ZnTiI6 (space group R-3) by PET-MAD-S 1.6 (machine-learned potential) → atomic volume 33.8 Å^3/atom
Ga2Al2GeO8 (space group C2/m) by PBEsol → electron band mass 0.33 m_e
Pb3Se2Te (space group P-3m1), -0.75% biaxial strain in the (0001) plane by PBEsol → E_strain 0.771 meV atom⁻¹, average of the two in-plane principal stresses (tension taken as positive) -0.527 GPa
BaAlGe (space group P-6m2) by rSCAN → mean density of states in a window of roughly ±0.2 eV centred on EF 0.467 states/eV per atom, average vF 5.075 10⁵ m/s
TiMo (space group Cmmm), -2.4% uniaxial strain along [010] by EAM (force field) (remark: doubtful: it relaxed to a cell whose proportions differ from the given one's by over 8%) → atomic volume 16.3 Å^3/atom
NiW (space group R-3m) by EAM (force field) → lowest zone-center optical phonon frequency (negative if imaginary) 101.6 1/cm
WS2, isolated sheet by PW91 → E_vac − E_CBM 3.99 eV
GeSi2 (space group Cm), +2% uniaxial strain along [100], other dimensions held by LDA → calculated electronic band gap 0.26 eV